Calculated properties

Compound & Symmetry & Case & Theory & Remark & Result \\
\hline
CrB-type BaPb & Cmcm, no. 63 & (001) slab, 12.0 Å slab & DFT (PBEsol) & - & electronic density of states near the Fermi level (within about 0.2 eV) 0.687 states/eV per atom \\
ScTaGa2As2 & F222 & (110) surface, 4.4 Å film & DFT (PBEsol) & - & electronic density of states near the Fermi level (within about 0.2 eV) 0.451 states/eV per atom \\
α-quartz GeO2 & P3221 & (0001) surface, 9.6 Å film & optB86b-vdW & doubtful: it includes the strain energy of another functional's geometry & surface energy 0.8 J m⁻² \\
NaGe$_{3}$P$_{3}$ & Pmc2$_{1}$, no. 26 & neutral P vacancy (site 3 of 3), 28-atom cell, μ$_{i}$ = μ$_{i}$(pure element) & DFT (PBE) & doubtful: the cell, or its vacuum, may be too small for this result & formation energy 1.8 eV \\
HfVO$_{4}$ & - & thin film exposing the (010) face, ~13 Å thick ({110} of the parent tetragonal lattice) & hybrid DFT (HSE06) & - & net magnetic moment μ 0.2 μB/atom \\
In$_{3}$AlSb$_{2}$As$_{2}$ & Pmm2, no. 25 & - & AM05 & - & volume per atom 30 Å^3/atom \\
Si2CGe & P3m1 & (11-20) surface, 3.4 Å film & DFT (PBEsol) & - & electronic density of states near the Fermi level (within about 0.2 eV) 0.103 states/eV per atom \\
BiSb$_{3}$Se$_{3}$Te$_{3}$ & Cm, no. 8 & - & DFT (PBE) & - & volume per atom 33 Å^3/atom \\
Al$_{5}$BO & C2, no. 5 & - & MACE-MPA-0 (machine-learned potential) & - & Voigt–Reuss–Hill shear modulus 27.38 GPa; Young's modulus (Voigt–Reuss–Hill average) 71.56 GPa; max. Γ phonon freq. (computed cell) 596.6 cm^-1; ΔE$_{mix}$ vs. R$\bar{3}$m B$_{6}$O and R$\bar{3}$m Al$_{6}$O 76.50 meV atom⁻¹; Voigt-Reuss-Hill Poisson ratio ν$_{VRH}$ 0.307; polycrystalline longitudinal sound velocity 6.709 km s⁻¹ \\
OsSe$_{2}$ & Pnnm, no. 58 & (010) slab, 11.9 Å slab & DFT (PBEsol) & - & electron affinity χ 4.9 eV \\
Sn$_{3}$SiO$_{8}$ & C2, no. 5 & - & SevenNet-0 (machine-learned potential) & - & ΔH$_{f}$ -1.7 eV/atom \\
GeSiO$_{4}$ & Cmmm, no. 65 & neutral Si-on-Ge antisite defect, 24-atom cell, μ$_{i}$ = μ$_{i}$(pure element) & revPBE & doubtful: it includes the strain energy of another functional's geometry & formation energy -3.3 eV \\